Computed values

Crystal, Space group, Theory, Result
ordered ZnTe₀.₅S₀.₅, #115, r2SCAN+rVV10, D_calc 5.13 g/cm^3; decomposition energy ΔE_d (compound minus competing phases) 66 meV atom⁻¹; crystal binding energy relative to isolated atoms 2.92 eV/atom
chalcopyrite BeSnAs₂, -, "a thermal average over PBEsol's bands (fitted to HSE06's, with spin-orbit coupling)", electron conductivity mass m*_c from the HSE06 band structure 0.330 mₑ
ilmenite silver antimonate, -, "r2SCANh, of the electrons alone, at long wavelengths", birefringence 0.044; refractive index n 1.998
Hf₄FeN₂, #63, r²SCAN, shear modulus G 127 GPa; modulus of elasticity in tension 313 GPa
copper(II) chloride, #2, r2SCAN+rVV10, shear modulus G 13 GPa; modulus of elasticity in tension 34 GPa
MgMo₂O₄, #227, HSE, largest local moment 1.58 μB; saturation magnetic polarisation J_s 0.00 T
Ga₂Se₅, #87, G0W0 with spin-orbit coupling, computed E_gap 2.4 eV
WRe₃, #187, r²SCAN, shear modulus G 65 GPa; modulus of elasticity in tension 185 GPa